Calculated properties

[r2SCAN] L12 Fe3Al (Pm-3m): crystallographic density Dx = 6.70 g/cc, energy above the convex hull of competing phases = 12 meV per atom, E_coh per atom = 4.58 eV/atom, DOS(EF) = 0.38 per eV per atom [expt.: Fe3Al (DO3, Fm-3m): density 6.72 g/cm³ (listed for Cr-containing Fe3Al (about 5% Cr, minor Mo, Nb, Zr, B))]
[r²SCAN+rVV10] tetragonal HgZn6BeTe8 (P-42m, no. 111): crystallographic density Dx = 6.00 g/cc, energy above the convex hull of competing phases = 8 meV per atom, E_coh per atom = 2.64 eV/atom
[r2SCAN] Co3MnSe2S6 (R-3): crystallographic density Dx = 5.05 g/cc, energy above the convex hull of competing phases = 66 meV per atom, E_coh per atom = 3.80 eV/atom, DOS(EF) = 0.30 per eV per atom
[r2SCAN] tetragonal ZnIn(PO4)(SO4) (I-4m2, no. 119): crystallographic density Dx = 4.80 g/cc, energy above the convex hull of competing phases = 94 meV per atom, E_coh per atom = 4.56 eV/atom
[r²SCAN+U] orthorhombic nickel germanate (Ni2GeO4) (Imma, no. 74): crystallographic density Dx = 5.94 g/cc, energy above the convex hull of competing phases = 18 meV per atom
[r2SCAN] rhombohedral BiInSn6Te8 (R3m, no. 160): crystallographic density Dx = 6.44 g/cc, energy above the convex hull of competing phases = 18 meV per atom, E_coh per atom = 2.92 eV/atom
[r2SCAN] Hf3TaNi4InSn3 (P-42m): crystallographic density Dx = 10.69 g/cc, energy above the convex hull of competing phases = 36 meV per atom, E_coh per atom = 5.35 eV/atom
[r2SCAN] inverse trirutile Cr2WO6: crystallographic density Dx = 6.85 g/cc, energy above the convex hull of competing phases = -14 meV per atom, E_coh per atom = 5.95 eV/atom [expt.: density 6680 kg/m³]
[r2SCAN] tetragonal CsPd4Ge2Si (P4/mmm, no. 123): crystallographic density Dx = 7.11 g/cc, energy above the convex hull of competing phases = 126 meV per atom, E_coh per atom = 4.11 eV/atom, DOS(EF) = 0.49 per eV per atom
[r2SCAN] orthorhombic RbTaNb12O33 (Pmmm, no. 47): crystallographic density Dx = 4.39 g/cc, energy above the convex hull of competing phases = 24 meV per atom, E_coh per atom = 6.70 eV/atom
[r2SCAN] orthorhombic Sc3TaO7 (C2221, no. 20): crystallographic density Dx = 5.55 g/cc, energy above the convex hull of competing phases = 95 meV per atom, E_coh per atom = 7.19 eV/atom
[r2SCAN] triclinic Gd8V7O24 (P-1, no. 2): crystallographic density Dx = 7.32 g/cc, energy above the convex hull of competing phases = 27 meV per atom
[r2SCAN] orthorhombic BaTi4N4 (Cmmm, no. 65): crystallographic density Dx = 4.54 g/cc, E_coh per atom = 5.90 eV/atom, DOS(EF) = 0.602 per eV per atom
[r²SCAN+rVV10] tetragonal MgZn3Se4 (I-42m, no. 121): crystallographic density Dx = 4.78 g/cc, energy above the convex hull of competing phases = 17 meV per atom, E_coh per atom = 3.18 eV/atom
[r²SCAN+U+rVV10] hexagonal Ag2MnTeO6 (P6322, no. 182): crystallographic density Dx = 6.56 g/cc, energy above the convex hull of competing phases = -33 meV per atom
[r2SCAN] monoclinic Ag2In6Ga2As7Te3 (C2, no. 5): crystallographic density Dx = 5.66 g/cc, energy above the convex hull of competing phases = 55 meV per atom, E_coh per atom = 2.96 eV/atom, DOS(EF) = 0.17 per eV per atom
[HSE06] monoclinic Cs12Ag5Bi6CuBr36 (C2/m, no. 12): crystallographic density Dx = 4.71 g/cc
[r²SCAN+rVV10] tetragonal MgHgSi2P4 (I-4, no. 82): crystallographic density Dx = 4.04 g/cc, energy above the convex hull of competing phases = 1 meV per atom, E_coh per atom = 3.62 eV/atom
[r2SCAN] geikielite (MgTiO3) (R-3): crystallographic density Dx = 3.90 g/cc, energy above the convex hull of competing phases = -20 meV per atom, E_coh per atom = 6.22 eV/atom [expt.: density 3.84 g/cm³ (rhombohedral)]
[r²SCAN+rVV10] Mg2Sn3Se8 (P213): crystallographic density Dx = 5.11 g/cc, energy above the convex hull of competing phases = 36 meV per atom, E_coh per atom = 3.47 eV/atom
[r2SCAN] hexagonal Li2Ga (P6/mmm, no. 191): crystallographic density Dx = 3.09 g/cc, E_coh per atom = 2.29 eV/atom, DOS(EF) = 0.249 per eV per atom
[r2SCAN] orthorhombic ScGa4N5 (Cmc21, no. 36): crystallographic density Dx = 5.47 g/cc, energy above the convex hull of competing phases = 84 meV per atom, E_coh per atom = 4.78 eV/atom
[r2SCAN] cubic Ir7Cu (Fm-3m, no. 225): crystallographic density Dx = 20.91 g/cc, energy above the convex hull of competing phases = 79 meV per atom, E_coh per atom = 6.64 eV/atom, DOS(EF) = 1.18 per eV per atom
[r2SCAN] hexagonal Sc2Co3Ga (P63/mmc, no. 194): crystallographic density Dx = 6.41 g/cc, energy above the convex hull of competing phases = -28 meV per atom, E_coh per atom = 4.59 eV/atom, DOS(EF) = 0.66 per eV per atom
[r2SCAN] tetragonal Ca15Tc(O2)16 (I4/mmm, no. 139): crystallographic density Dx = 3.49 g/cc, energy above the convex hull of competing phases = 257 meV per atom, E_coh per atom = 4.60 eV/atom
[r2SCAN] trigonal calcium magnesium nitride (CaMg2N2) (P-3m1, no. 164): crystallographic density Dx = 2.96 g/cc, energy above the convex hull of competing phases = -48 meV per atom, E_coh per atom = 4.00 eV/atom
[r2SCAN] Hf3CoPt2Sn3 (Imm2): crystallographic density Dx = 12.05 g/cc, energy above the convex hull of competing phases = 18 meV per atom, E_coh per atom = 5.83 eV/atom, DOS(EF) = 0.61 per eV per atom
[r²SCAN+U] LaNiF6 (P-1): crystallographic density Dx = 5.55 g/cc, energy above the convex hull of competing phases = 31 meV per atom
[r²SCAN+rVV10] NaBa2IO6 (Fm-3m): crystallographic density Dx = 6.06 g/cc, energy above the convex hull of competing phases = -89 meV per atom, E_coh per atom = 4.50 eV/atom
[r2SCAN] cubic Co7Pt24Si (Pm-3m, no. 221): crystallographic density Dx = 18.32 g/cc, energy above the convex hull of competing phases = 39 meV per atom, E_coh per atom = 5.59 eV/atom, DOS(EF) = 0.81 per eV per atom
[r²SCAN+rVV10] trigonal NpS2 (P-3m1, no. 164): crystallographic density Dx = 6.12 g/cc, energy above the convex hull of competing phases = 123 meV per atom, E_coh per atom = 5.42 eV/atom
[r²SCAN+rVV10] triclinic FeW4(N3)23NF (P1, no. 1): crystallographic density Dx = 2.74 g/cc, energy above the convex hull of competing phases = 660 meV per atom, E_coh per atom = 4.45 eV/atom